Calculated properties

CuMgAs (P4/nmm); PBE; density of states within about 0.2 eV of the Fermi level 0.345 states/eV per atom
rock-salt LaS (Fm-3m), +2% biaxial strain in the (001) plane, other dimensions held; PBEsol; density of states within about 0.2 eV of the Fermi level 0.590 states/eV per atom; mean Fermi velocity 6.728 10⁵ m/s; Drude plasma energy (mean over directions) 5.654 eV; Drude plasma energy (in the basal plane) 5.580 eV; Drude plasma energy (along c) 5.800 eV; resistivity times mean free path, ρλ (mean over directions) 11.38 10⁻¹⁶ Ω m²